Within DFT-PBE, Ti2MoZrO8 (#21) is found to have a mass density of 4.453 g/cm^3, a mean NN distance of 1.996 Å, a length of lattice vector a of 5.547 Å, a lattice constant b of 9.970 Å, a cell parameter along the c axis of 5.542 Å and an average of the 6 shortest interatomic distances from the Mo site of 2.003 Å.

Within PBE+D3(BJ), ZrHfSSe3 (#156) is found to have an atomic volume of 24 Å³ per atom.

Within DFT-PBE, WHfLi2O6 (#146) is found to have a formation enthalpy of -2.6 eV per atom.

Within GFN1-xTB (tight binding), TaMo3S8 (Imm2) (remark: doubtful: it relaxed to a cell whose proportions differ from the given one's by over 8%; without LO-TO splitting) is found to have a highest optical phonon frequency at Γ of 408 cm⁻¹.

WNbS4 (P21/m) (at 6 GPa) was studied in PBE+D3(BJ), where its calculated band gap equals 0.0 eV.

Within EAM (force field), B20 PtAl (P213) is found to have an atomic volume of 15 Å³ per atom.

Within MEAM (force field), wurtzite AlN (#186) (+2% isotropic strain within the (0001) plane) is found to have a strain energy of 8.339 meV per atom and an average of the two in-plane principal stresses (tension taken as positive) of 5.870 GPa.

Within MACE-MPA-0 (machine-learned potential), Ti5HfN6 (#2) (+1.2% isotropic strain within the (100) plane) is found to have a strain energy of 4.885 meV per atom and an average of the two in-plane principal stresses (tension taken as positive) of 6.355 GPa.

ordered AlP0.875As0.125 (#25) (uniaxial strain ∥ [010]: +2%) was studied in MACE-MPA-0 (machine-learned potential), where its strain energy equals 3.057 meV per atom and its uniaxial stress σ (positive in tension) equals 2.304 GPa.

Within DFT (r2SCAN), Nb3WC2N2 (#6) is found to have a formation enthalpy of -0.8 eV per atom.

Si2Bi2O (#139) was studied in MACE-MPA-0 (machine-learned potential) (remark: without LO-TO splitting), where its highest optical phonon frequency at Γ equals 974 cm⁻¹.

Within PET-MAD-S 1.6 (machine-learned potential), VTa2C3 (#71) ((100) biaxial strain, ε∥ = +2.4%, ε⊥ = 0) is found to have a strain energy of 21.20 meV per atom and an average of the two in-plane principal stresses (tension taken as positive) of 12.91 GPa.

HfTiNbN3 (I4mm) (+3% biaxial strain in the (110) plane) was studied in revPBE, where its near-Fermi-level density of states (DOS, window half-width ≈ 0.2 eV) equals 0.355 states/eV per atom.

CdI2-type MgI2 (P-3m1) was studied in PBEsol+D3, where its C33 equals 28.27 GPa, its C44 equals 7.99 GPa and its Poisson's ratio (Voigt–Reuss–Hill average) equals 0.251.

InGaN2 (R3m) was studied in DFT-PBE, where its mass density equals 6.343 g/cm^3, its mean NN distance equals 2.017 Å, its length of lattice vector a equals 3.394 Å, its cell parameter along the c axis equals 16.73 Å and its average of the 4 shortest interatomic distances from the N site equals 2.085 Å.

Within WC, Mn2Sb (P4/nmm) (spins alternating (100) planes) is found to have a near-Fermi-level density of states (DOS, window half-width ≈ 0.2 eV) of 1.089 states/eV per atom.

Within DFT-PBEsol, ordered Ge0.5Si0.5O2 (#113) is found to have a calculated band gap of 3.0 eV.

Within DFT-PBEsol, Y2Se2HI (Pmm2) (-1.5% biaxial strain in the (010) plane) is found to have a length of lattice vector a of 3.706 Å, a lattice constant b of 3.889 Å, a cell parameter along the c axis of 9.431 Å, a mass density of 5.664 g/cm^3, a mean NN distance of 2.526 Å and a shortest I–neighbor distance in the first coordination shell of 2.962 Å.

Within DFT-PBEsol, AlScGaInO6 (#8) (+2.4% isotropic strain within the (001) plane) is found to have a CBM effective mass of 0.33 m_e.

Within optB88-vdW, WMoS2Se2 (#187) is found to have a CBM effective mass of 0.65 m_e.

Within DFT-PBE, AlGa2As3 (#8) is found to have a directionally averaged hole effective mass (harmonic mean) of 0.116 m_e.

Within DFT (r2SCAN), AlGaIn2S6 (#187) (at p = 2 GPa) is found to have an atomic volume of 20 Å³ per atom.

Within SCAN, PbHfSi2O8 (#44) (at p = 5 GPa) is found to have a directionally averaged hole effective mass (harmonic mean) of 1.658 m_e.

Within DFT-PBEsol, Zn3HgS3Se (#156) is found to have a softest optical mode frequency at q = 0 (negative if unstable) of 28.63 cm⁻¹.